Simulation summary

According to HSE06, as a correction to r2SCAN+rVV10, the (0001) surface of SiH (space group P-3m1) has an ionisation energy by HSE06 of 5.57 eV and an electron affinity by HSE06 of 2.84 eV. At the r2SCAN+rVV10, against HSE06's band edges level, interstitial H in AlSiCN (space group P3m1) shows a defect's donor level, below the conduction-band bottom of 2.05 eV, a defect's acceptor level, above the valence-band top of 2.37 eV, a defect's deepest level, from the nearer band edge of 2.05 eV and a formation energy of interstitial H⁺ at the valence-band top of 0.04 eV.